Calculated properties

compound & system & functional & remark & result \\
\hline
In-Ga-Zn oxide (amorphous, 1:1:2 metal atomic ratio) & Zn atom (bonded to 4 O; to 5 O without the defect; 2.41 Å from the defect) at an O vacancy holding two H (charge +2; as one H on metal and a hydroxyl; the missing O was bonded to 1 In and 3 Zn; nearest metals Zn at 2.0 Å, Zn at 2.0 Å, In at 2.1 Å, Zn at 2.4 Å and Zn at 3.6 Å) & HSE06 on r2SCAN geometries & such values missed their lab check; a learned potential made the glass & C_Q(⁶⁷Zn) 27.7 MHz \\
gaseous ethane (C2H6) & C atom (bonded to 3 H and C; one of 2 alike), isolated gas-phase molecule & RPBE ΔSCF on r2SCAN+rVV10 geometries & - & C 1s ionization potential (IP, relative to vacuum, aligned to one experimental line) 290.70 eV; C 1s XPS peak shift in binding energy, referenced to C with 4 bonded H neighbours in CH$_{4}$ vapour -0.14 eV \\
an isolated pair of neutral Ne and As atoms & lowest electronic state found, relative to the separate atoms & scalar-relativistic r2SCAN & not checked against measurements & pair interaction energy at an interatomic distance of 0.45 Å 908.4 eV; pair interaction energy at an interatomic distance of 0.5 Å 670.2 eV; pair interaction energy at an interatomic distance of 0.6 Å 391.7 eV; pair interaction energy at an interatomic distance of 0.7 Å 238.1 eV; pair interaction energy at an interatomic distance of 0.8 Å 142.1 eV; pair interaction energy at an interatomic distance of 0.9 Å 84.70 eV \\
bare copper(111) & reaction HfCp2Cl2 → Hf(C5H5)2Cl* + Cl* (HfCp2Cl2 = dichlorobis(cyclopentadienyl)hafnium) at a full inhibitor layer of acetic acid (bound by AcOH → C2H3O2* + ½ H2; 6.7 per nm²), less one molecule per cell,, A = 1.48 nm², P = 10 Pa & transition-state theory on r2SCAN+rVV10 & not checked against measurements; a product has no bond to the surface, and might desorb; the inhibitors move aside, over an unknown barrier; the product can fall back, so it assumes a further step that takes 1 s; with estimated vibrations & log10 of the net turnover frequency in s⁻¹ at 150 °C, neglecting competing reactions -20.0; log10 of the net turnover frequency in s⁻¹ at 250 °C, neglecting competing reactions -18.8; log10 of the net turnover frequency in s⁻¹ at 350 °C, neglecting competing reactions -17.9 \\
reaction iPr-amd* → CH3CH(CH3)NCCH3* + CH3CH(CH3)N* on Al-terminated θ-CuAl2(001) & iPr-amd: N,N'-diisopropylacetamidinate & optB88-vdW//rev-vdW-DF2 & not checked against measurements & reaction energy E$_{rxn}$, non-interacting separate adsorbates -1.08 eV \\
amorphous In-Ga-Zn oxide (In:Ga:Zn = 2:2:1) & O atom (bonded to 2 In, 1 Ga and 1 Zn; 3.78 Å from the defect) at interstitial H (charge -1; as a hydroxyl; nearest metals Zn at 2.3 Å, Ga at 2.4 Å, Ga at 2.4 Å, In at 2.8 Å and In at 2.9 Å) & r²SCAN & not checked against measurements; a learned potential made the glass; it may ionize in a larger cell; metals trap two of the electrons, and in HSE06 such forms are almost never as stable as charge +1; without the cell's charged background, about 0.2 eV higher per unit of positive charge; with the core hole its sign may differ & initial-state ΔBE(O 1s) vs. the O mean in the defect-free film -0.01 eV; O 1s binding energy shift without final-state effects, relative to the same atom in the absence of the defect -0.30 eV \\
hydroxylated m-HfO$_{2}$(-111) (2.3 terminal OH and 2.3 μ-OH per nm²) & band of the bend of OH bonded to two Hf (the higher in wavenumber of 2 such; 2 modes per cell) at the reacting site before the step O-H* + WF6 → O-WF5* + HF, A$_{cell}$ = 1.3 nm² & rev-vdW-DF2 & not checked against measurements & out-of-plane IR intensity per cell 1.4 km/mol \\
NiSi2 & B step (close-packed, with a triangular microfacet) on the (111) surface, fluorite structure, unreconstructed, terrace ending in a whole Si-Ni-Si layer, one layer high, from the vicinal (110) surface with terraces 4.4 Å wide, third lowest-energy edge termination in PBEsol at midway chemical potentials, whose least coordinated atom is Si with 3 neighbours, with 1 more Si atom per period than the crystal and its terraces would have & r2SCAN+rVV10 on rescaled PBEsol geometries & this method missed its lab check & step energy per repeat unit at the midpoint of the pure-element chemical potential limits 1615 meV; formation energy per unit length of step edge (chemical potentials centered between the pure-element bounds) 424.8 meV/Å; step formation energy per period in the Ni-rich limit (μ_Ni of pure Ni) 1886 meV; step formation energy per period in the Si-rich limit (μ_Si of pure Si) 1343 meV \\
atomic F adsorbed on hydroxylated rutile SnO2(110), with 4.7 terminal OH and 4.7 bridging OH per nm² & coverage of 0.78 × 10¹⁴ cm⁻² & ωB97M-V//r2SCAN+rVV10 & not checked against measurements; depends on the slab's thickness; at best metastable, as a reacted form is lower in r2SCAN+rVV10 & E$_{ads}$ (negative for stable adsorption) -0.84 eV; adsorption energy E$_{ads}$, with ½ E(F$_{2}$) as the adsorbate reference -0.03 eV \\
gas-phase reaction WF2Cl4 → WFCl4 + F & - & r2SCAN-D4//PBE0-D3(BJ) & - & bond dissociation enthalpy (BDE) at 298 K 415.5 kJ mol⁻¹ \\
aqueous-phase Ge–Ge cleavage reaction of Ge(GeH$_{3}$)$_{2}$(OH)-GeH$_{3}$ (a cluster model for Ge) with F⁻ & microsolvated by 3 additional H2O, c(etchant) = 1 mol/L, direct path without an adduct & ωB97M-V/SMD//B3LYP-D4 & this method missed its lab check; the change with temperature is unreliable; ωB97M-V's barriers for Ge and SiGe are far above those from measured etch rates & effective activation Gibbs energy at 80 °C (maximum rise above the lowest preceding minimum, reactants included) 140.3 kJ mol⁻¹; log10 of the Eyring rate constant per bond (s⁻¹) at 80 °C and 1 M etchant -7.9 \\
Ru(10-15): cyclo[CH$_{2}$CH$_{2}$CH$_{2}$CH$_{2}$CH]* → cyclo[CH$_{2}$CH$_{2}$CH$_{2}$CHCH]* + H* & - & rev-vdW-DF2 & - & TS C···H distance (bond cleavage) 1.47 Å; magnitude of the imaginary frequency at the transition state in the rigid-slab approximation 751 1/cm; net QTAIM charge on the adsorbate in the transition state -0.23 e; ZPE correction to E$_{a}$,fwd -0.09 eV \\